Calculations on gaseous InEt(hmds) (name: (bis(trimethylsilyl)amido)(ethyl)indium) with binary-encounter-Bethe (BEB) theory on G0W0 levels//ωB97X-D3(BJ) (remark: not checked against measurements) yield an E(σ_max) for electron-impact ionization of 69 eV.

Calculations on gaseous CF3CH2 (name: 2,2,2-trifluoroethyl radical) with binary-encounter-Bethe (BEB) theory on G0W0 levels//ωB97X-D3(BJ) (remark: not checked against measurements) yield an E(σ_max) for electron-impact ionization of 106 eV.